compound  symmetry  theory  result
Nb₂SeS₃  No. 156  r²SCAN+rVV10  interband ε2 (0.5 eV) 1.7; interband ε2 (0.75 eV) 0.79; interband ε2 (1 eV) 2.6; interband ε2 (1.25 eV) 5.5; interband ε2 (1.5 eV) 4.9; interband ε2 (2 eV) 5.9
Mg₂Ni₅GeB₂  No. 127  r2SCAN  interband ε2 (0.5 eV) 64; interband ε2 (0.75 eV) 39; interband ε2 (1 eV) 38; interband ε2 (1.25 eV) 25; interband ε2 (1.5 eV) 18; interband ε2 (2 eV) 16
La2Mg4RhIr  Amm2  r2SCAN  interband ε2 (3 eV) 14; interband ε2 (5 eV) 5.1
Pd₄AuSn  No. 12  r2SCAN  interband ε2 (3 eV) 9.6; interband ε2 (5 eV) 5.6
ZrTi₂Mn  No. 71  r2SCAN  interband ε2 (3 eV) 20; interband ε2 (5 eV) 11
Y₃Mg₃Ir₂Ag  No. 189  r2SCAN  interband ε2 (3 eV) 11; interband ε2 (5 eV) 4.3
HfVIr  No. 74  r2SCAN  interband ε2 (0.5 eV) 56; interband ε2 (0.75 eV) 46; interband ε2 (1 eV) 36; interband ε2 (1.25 eV) 33; interband ε2 (1.5 eV) 36; interband ε2 (2 eV) 28
Ca₃PdAl₃  No. 12  r2SCAN  interband ε2 (3 eV) 4.7; interband ε2 (5 eV) 4.5
BaAl  No. 194  r²SCAN+rVV10  interband ε2 (3 eV) 5.4; interband ε2 (5 eV) 3.6
SrIrGa₄  No. 51  r2SCAN  interband ε2 (0.5 eV) 23; interband ε2 (0.75 eV) 13; interband ε2 (1 eV) 16; interband ε2 (1.25 eV) 16; interband ε2 (1.5 eV) 19; interband ε2 (2 eV) 28
Sc₆P₂SeS₃  No. 12  r2SCAN  interband ε2 (3 eV) 5.4; interband ε2 (5 eV) 7.2
BaZnSbF  P4/nmm  r2SCAN  interband ε2 (3 eV) 11; interband ε2 (5 eV) 7.6
ScAu  Cmcm  r2SCAN  interband ε2 (3 eV) 8.7; interband ε2 (5 eV) 6.7
Sc₂TaAg  No. 123  r2SCAN  interband ε2 (3 eV) 10; interband ε2 (5 eV) 7.0
Y₄PS₂  No. 12  r2SCAN  interband ε2 (3 eV) 6.2; interband ε2 (5 eV) 5.8
Sc₄TiCo₅  No. 123  r2SCAN  interband ε2 (3 eV) 19; interband ε2 (5 eV) 9.8
PbSnSe₂  No. 123  r²SCAN+rVV10  interband ε2 (0.5 eV) 8.2; interband ε2 (0.75 eV) 7.2; interband ε2 (1 eV) 8.9; interband ε2 (1.25 eV) 13; interband ε2 (1.5 eV) 17; interband ε2 (2 eV) 25
MgZr₂Sn  No. 123  r2SCAN  interband ε2 (3 eV) 12; interband ε2 (5 eV) 12
Sc3Pd2Al3  P-62m  r2SCAN  interband ε2 (0.5 eV) 60; interband ε2 (0.75 eV) 49; interband ε2 (1 eV) 51; interband ε2 (1.25 eV) 36; interband ε2 (1.5 eV) 29; interband ε2 (2 eV) 19
Ni8GaGe2  C2/m  r2SCAN  interband ε2 (3 eV) 9.1; interband ε2 (5 eV) 9.1
CoO₂  No. 60  r²SCAN+U  interband ε2 (3 eV) 6.9; interband ε2 (5 eV) 9.9
Li₂Ta₃N₅  No. 12  r2SCAN  interband ε2 (3 eV) 4.8; interband ε2 (5 eV) 6.4
WRhIr  No. 11  r2SCAN  interband ε2 (3 eV) 33; interband ε2 (5 eV) 13
Er4Rh7Ge6  Im-3m  r2SCAN  interband ε2 (0.5 eV) 53; interband ε2 (0.75 eV) 29; interband ε2 (1 eV) 16; interband ε2 (1.25 eV) 15; interband ε2 (1.5 eV) 20; interband ε2 (2 eV) 29